WC (space group P-6m2), tungsten-site palladium, rich limits set by the pure elements or spontaneous vacancies, ignoring other compounds by r²SCAN (remark: not checked against measurements) → Pd impurity formation energy in the W-rich limit, referenced to bulk Pd 3.73 eV, Pd impurity formation energy in the C-rich limit, referenced to bulk Pd 3.27 eV
diffusion of the pair of substitutional Al and a vacancy on Si sites along the (211) twin boundary in C11b WSi2 by RPBE (remark: not checked against measurements) → E_m along [1-20] 1.54 eV, E_m along [21-5] 1.54 eV, lowest-direction migration energy relative to bulk 0.93 eV
ordered Hf0.5Zr0.5O2 (space group Pc), defect pair of hafnium-site lanthanum and oxygen-site carbon, polar orthorhombic phase, Hf and Zr in alternate (001) planes, charge +1, at a 4-fold site of O, C1 symmetry, local vibrational mode: the only one by RPBE at r²SCAN's lattice (remark: its lab check passed, but had no case like this) → harmonic vibrational wavenumber 860 1/cm
amorphous In-Ga-Zn oxide (In:Ga:Zn = 2:1:3), Zn atom (bonded to 4 O; 3.67 Å from the defect) at an O vacancy holding one H (charge +1; as H on metal; the missing O was bonded to 1 In, 1 Ga and 2 Zn; nearest metals Zn at 1.8 Å, Zn at 1.9 Å, In at 2.2 Å, Ga at 2.3 Å and Zn at 3.4 Å) by r²SCAN (remark: not checked against measurements; a learned potential made the glass; without the cell's charged background, about 0.2 eV higher per unit of positive charge; with the core hole its sign may differ) → initial-state Zn 1s core-level binding energy shift relative to the Zn average in the defect-free film 0.00 eV, initial-state ΔBE(Zn 1s) vs. the same atom without the defect 0.09 eV
metal-insulator-metal stack (amorphous HfO2, TiN(001) electrodes), Hf atom (bonded to 1 H at 1.99 Å, 5 O at 2.07 to 2.31 Å and 1 N at 2.34 Å; bonded to the added H; 2.4 Å into the amorphous HfO2 from the electrode's outer plane) at interstitial H (1.6 Å into the amorphous HfO2 from the electrode's outer plane) in a stack by r²SCAN (remark: one small model of the interface; the stack has a lower, rebuilt form; includes a wider rearrangement of the stack; atoms move off their sites) → topological (Bader) charge of Hf in the ground state 2.62 e, occupancy gain of the atom carrying the core hole (states within about ±1 eV of E_F) 0.58
uncovered (110) face of tantalum, Cl atom (in Cl3Hf; bonded to Hf, and to 3 Ta of the surface; one of 2 alike) of the adsorbed product of the step HfCl4 → HfCl3* + Cl*, coverage 0.81 per nm² by r²SCAN ΔSCF on r²SCAN+rVV10 geometries (remark: not checked against measurements; the product may have lower forms) → Cl 2p3/2 BE shift (after adding the work function of the surface without adsorbates, reference: Cl attached to Hf in HfCl4 vapor) -0.95 eV, Cl 2p3/2 BE shift, initial-state part (adsorbate-free surface WF added, reference: Cl bonded to Hf in gas-phase HfCl4) 1.92 eV, electronic relaxation part of the work-function-corrected chlorine 2p3/2 XPS shift vs. Cl attached to Hf in HfCl4 vapour (Φ of the adsorbate-free surface added) -2.87 eV
diffusion of the pair of substitutional As and a vacancy on Si sites along the Σ9 (221)[1-10] symmetric tilt grain boundary in diamond-cubic Si, charge 0 by HSE (remark: not checked against measurements) → segregation energy relative to the same defect in bulk Si (negative = favorable) -0.49 eV
monolayer H-WTe2 on a polar monolayer of CuInP2S6, √3×√3 on 1×1 cells, rotated by 30°, the polar layer strained to fit, the polar layer's dipole away from H-WTe2, which lies on its side without the Cu by HSE06 on r²SCAN+rVV10 geometries (remark: not checked against measurements) → valence band edge with respect to the vacuum above, at Γ of the supercell's folded zone -5.016 eV, proportion of the valence-band-edge state localised in layer 1 from the bottom 0.00 %, proportion of the valence-band-edge state localised in layer 2 from the bottom 100 %, conduction band edge position at the folded-zone centre, referred to the vacuum above the upper surface -4.251 eV, layer-resolved CBM weight (layer 1, numbered bottom to top) 95 %, layer-resolved CBM weight (layer 2, numbered bottom to top) 5 %
clean Ge(100)-p(2×2) with buckled dimers, band of the C-H stretch of CH3 bonded to N (the highest in wavenumber of 3 such; 3 modes per cell) at the reacting site after the step Hf(NMe2)4 → Hf(NMe2)3* + NMe2*, 1.3 nm² cell by rev-vdW-DF2 (remark: the product may have lower forms) → mean harmonic wavenumber weighted by IR intensity 2882 1/cm
bare IrO2(110), etch step *Ir + *OH + HF(g) → *Ir-F + H2O(g) (HF turning OH into H2O; once the site has reacted with 1 HF), 1.20 nm² cell by rev-vdW-DF2//r²SCAN+rVV10 (remark: not checked against measurements) → adsorption energy of the reactant in the initial state, negative when bound -0.98 eV, most favorable ΔE_r among the sites examined, with reactants and products both at infinite separation 0.52 eV
In-Ga-O in the amorphous phase (In:Ga at. ratio 3:1), In atom (bonded to 6 O; 3.60 Å from the defect) at an O vacancy with one H 2.3 Å away (charge -1; as H on metal; the missing O was bonded to 4 In; the metals nearest to the vacant site are Ga at 1.6 Å, In at 2.2 Å, In at 2.3 Å, In at 2.6 Å and In at 3.7 Å) by HSE06 on r²SCAN geometries (remark: such values missed their lab check, which had only other elements; a learned potential made the glass; it may ionize in a larger cell; metals trap two of the electrons, and in HSE06 such forms are almost never as stable as charge +1) → ¹¹⁵In quadrupole coupling C_Q (eQV_zz/h) 217 MHz
Re(0001) with 8.6 F per nm² on its terrace, etch step *ReF4 + *F → ReF5(g) (the Re is an adatom, and takes F from the terrace), 1.05 nm² cell by r²SCAN+rVV10 (remark: the reference surface relaxed to a lower form; the surface rearranged as it relaxed) → Re-F separation at the saddle point (bond formed in the reaction) 2.53 Å, Re-F interatomic distance at the saddle point, shorter of two bonds the reaction breaks 2.94 Å, r‡(Re-F), longer of two cleaved bonds 3.59 Å, lower bound on the imaginary frequency of the transition state 117 1/cm
wurtzite-phase Al0.67Sc0.33N(0001) layer between two molybdenum (110) contacts held at the same potential, 8 cation planes thick, ordered alloy with zigzag chains of the rarer cation, bcc Mo strained to fit the film, single domain, with Ti in place of the metal of the electrode's first plane at its top interface, polarized away from the top interface by r²SCAN+rVV10 (remark: not checked against measurements) → change in the top-interface n-type Schottky barrier height relative to the unmodified interface -0.57 eV
bare a-Al2O3, surface Al atom (bonded to 3 O, and to N of the adsorbate; 0.2 Å below the adsorbate-free surface's top heavy atom) beside intact adsorbed NH3, coverage 0.90 per nm² by r²SCAN+rVV10 (remark: one small patch, and a learned potential made the glass) → minimum Al–O bond length 1.69 Å, maximum Al–O bond length 1.80 Å, aluminum–nitrogen bond distance to the adsorbate 2.00 Å
reaction SiH4* → SiH3* + H* on Si-terminated MnP-type RhSi(011) (axes b < a < c) precovered with 4.4 CH2CHCH2 per nm², 1.58 nm² cell by harmonic transition-state theory on r²SCAN+rVV10//rev-vdW-DF2 (remark: the same calculation in rev-vdW-DF2 missed its lab check on clean surfaces' barriers; the saddle has no imaginary mode on a rigid slab; the saddle is mainly another motion than the bond's breaking) → log10 k_f(200 °C) in s⁻¹ 2.7, log10 k_f(300 °C) in s⁻¹ 4.0, log10 k_f(400 °C) in s⁻¹ 5.0, log10 of the reverse rate constant in s⁻¹ at 300 °C, per site at unit coverages -4.3, log10 of the reactive sticking coefficient at 300 °C, neglecting site blocking by the layer -8.0
amorphous Ga-Zn oxide (Ga:Zn = 1:1), Zn atom (bonded to 4 O; 3.59 Å from the defect) at an O vacancy holding one H (charge +1; as H on metal; the missing O was bonded to 2 Ga and 1 Zn; nearest metals Ga at 1.8 Å, Zn at 2.0 Å, Ga at 3.1 Å, Ga at 3.5 Å and Zn at 3.6 Å) by LAK on r²SCAN geometries (remark: such values missed their lab check; a learned potential made the glass) → ⁶⁷Zn quadrupole coupling C_Q (eQV_zz/h) 22.9 MHz
hydroxylated monoclinic ZrO2 (-111) with terminal OH, bridging OH and H2O densities of 2.3, 2.3 and 2.3 nm⁻² respectively, reaction O-H* + Sn(NMe2)4 → O-Sn(NMe2)3* + HNMe2 (first ligand exchange), 1.33 nm² cell by r²SCAN+rVV10 (remark: this method missed its lab check on barriers; a barrierless path may exist; a lower path may exist) → energy barrier measured from the adsorbed state 0.07 eV, transition-state energy relative to the separated reactants -1.32 eV, ΔE‡_rev (adsorbed products) 0.10 eV
W (space group Im-3m), ordered alloy with Zr on 1 of 16 W sites, neutral W15Zr cell of symmetry Pm-3m, in tension along [100], other stresses relaxed by r²SCAN → bond length d of the most stretched W–W pair at a tensile strain of 0% 3.218 Å, bond length d of the most stretched W–W pair at a tensile strain of 1% 3.253 Å, bond length d of the most stretched W–W pair at a tensile strain of 2.5% 3.305 Å, bond length d of the most stretched W–W pair at a tensile strain of 5% 3.394 Å, bond length d of the most stretched W–W pair at a tensile strain of 7.5% 3.484 Å, bond length d of the most stretched W–W pair at a tensile strain of 10% 3.579 Å
4H-SiC (space group P63mc), defect pair of the silicon vacancy and silicon-site magnesium, on the quasi-cubic site of Si and the quasi-cubic site of Si, net spin 1 μB at charge -1 and 2 μB at charge -2, in a metastable form at charge -2 by DD-r²SCAN (remark: the same atoms are lower as another defect; may be a broken-symmetry spin state; the spin is unsure; the pair isn't bound at some charges; such values missed their lab check) → vertical optical emission energy, conduction band to defect, charge -1 before capture 1.20 eV, vertical photoionization energy for electron emission from charge state -2 2.41 eV, vertical optical emission energy, defect to valence band, charge -2 before capture 1.09 eV, vertical photoionisation energy for hole release from charge state -1 2.31 eV
NO(ads) on RuAl(110), mixed Al–Ru termination, 1.01 nm² cell by rev-vdW-DF2 (remark: not checked against measurements) → mean adsorption energy per adsorbate at 1.0 per nm² (negative values mean binding) -2.85 eV, mean adsorption energy per adsorbate at 3.9 per nm² (negative values mean binding) -2.97 eV, mean adsorption energy per adsorbate at 5.9 per nm² (negative values mean binding) -2.94 eV, mean adsorption energy per adsorbate at 7.9 per nm² (negative values mean binding) -2.91 eV, mean adsorption energy per adsorbate at 8.9 per nm² (negative values mean binding) -2.67 eV, mean adsorption energy per adsorbate at 11.8 per nm² (negative values mean binding) -2.20 eV
zircon-type ZrSiO4, zirconium-site yttrium, charge +1, spin 1, about C1 symmetry, nucleus: Si with 4 O at 1.60 to 1.66 Å, 3.54 Å from the atom with the most spin by HSE → spin-up minus spin-down electron count in the atom's Voronoi cell -0.008 electrons, l = 0 projected spin population in the atom's PAW sphere -0.003 electrons, p-projected spin magnetization within the atom's PAW sphere -0.007 electrons
HfO2 (space group P42/nmc), cleavage on the (100) plane, tetragonal structure, cut between atomic planes 1.79 Å apart, with Hf and O outermost on both sides by r²SCAN (remark: not checked against measurements) → ideal work of separation W_sep to create two unrelaxed surfaces 5.00 J m-2, σ_max of the rigid traction–separation curve 36.4 GPa, separation δ at maximum traction 0.45 Å, unrelaxed cleavage energy per broken bond 1.44 eV
In-Zn-O in the amorphous phase (In:Zn at. ratio 2:1), O atom (bonded to 2 In and 2 Zn at 2.03 to 2.22 Å), defect-free, quenched sample 8 by HSE06 on r²SCAN geometries (remark: such values missed their lab check; a learned potential made the glass) → C_Q(¹⁷O) -2.14 MHz
a single Sb adatom on bare NiAl(110) by RPBE (remark: the same calculation in r2SCAN+rVV10 missed its lab check on barriers) → hopping barrier along the easiest diffusion direction 0.474 eV, E_d (hopping, second easiest direction) 0.522 eV